Calculated properties

gaseous CuI (10 Pa in a N$_2$ background of 100 Pa) was studied in unimolecular rate theory on r²SCAN-D4//PBE0-D3(BJ) (remark: the same calculation in ωB97M-V missed its lab check on main-group rates; the vapour is mostly oligomers, which may decompose faster; faster routes may be missing), where its log10 of an upper bound on the total one-step unimolecular decomposition rate by way of monomers in s⁻¹ (100 °C) equals -50.1, its log10 of an upper bound on the total one-step unimolecular decomposition rate by way of monomers in s⁻¹ (200 °C) equals -36.4, its log10 of an upper bound on the total one-step unimolecular decomposition rate by way of monomers in s⁻¹ (300 °C) equals -27.5 and its log10 of an upper bound on the total one-step unimolecular decomposition rate by way of monomers in s⁻¹ (400 °C) equals -21.3.
Within unimolecular rate theory on PBE0-D3(BJ), gaseous CuCl (10 Pa in a N$_2$ background of 100 Pa) (remark: the same calculation in ωB97M-V missed its lab check on main-group rates; the vapour is mostly oligomers, which may decompose faster; faster routes may be missing) is found to have a log10 of an upper bound on the total one-step unimolecular decomposition rate by way of monomers in s⁻¹ (100 °C) of -60.6, a log10 of an upper bound on the total one-step unimolecular decomposition rate by way of monomers in s⁻¹ (200 °C) of -44.6, a log10 of an upper bound on the total one-step unimolecular decomposition rate by way of monomers in s⁻¹ (300 °C) of -34.2 and a log10 of an upper bound on the total one-step unimolecular decomposition rate by way of monomers in s⁻¹ (400 °C) of -27.0.
Within unimolecular rate theory on ωB97M-V//PBE0-D3(BJ), gaseous Sc(N(CH3)2)3 (10 Pa in a N$_2$ background of 100 Pa) (remark: this method missed its lab check on main-group rates; the vapour is mostly oligomers, which may decompose faster; faster routes may be missing) is found to have a log10 of an upper bound on the total one-step unimolecular decomposition rate by way of monomers in s⁻¹ (100 °C) of -18.3, a log10 of an upper bound on the total one-step unimolecular decomposition rate by way of monomers in s⁻¹ (200 °C) of -8.9, a log10 of an upper bound on the total one-step unimolecular decomposition rate by way of monomers in s⁻¹ (300 °C) of -2.8, a log10 of an upper bound on the total one-step unimolecular decomposition rate by way of monomers in s⁻¹ (400 °C) of 1.4 and a temperature at which an upper bound on the total one-step unimolecular decomposition rate by way of monomers reaches 0.01 s⁻¹ of 315 °C.